Computed values

## α-quartz SiO2(0001) with 9.7 geminal silanols per nm², etch step (*O)2Si(OH)2 + COF2(g) → (*O)2SiF(OH) + COF(OH)(g) (COF2 replacing OH), 1.44 nm² cell
rev-vdW-DF2//r2SCAN+rVV10 results
remark: r2SCAN+rVV10 missed its lab check on barriers
activation energy E_a, referenced to the adsorbed state: 1.00 eV
apparent activation barrier relative to the separated reactants: 0.76 eV
reverse activation barrier relative to the adsorbed products: 1.94 eV
overall energy barrier, desorption included (largest energy rise from any state to any later state): 1.00 eV